First-principles data

DFT-r2SCAN run on SnO2 in Pbcn, (100) surface finished: surface energy per unit area = 1.58 J m-2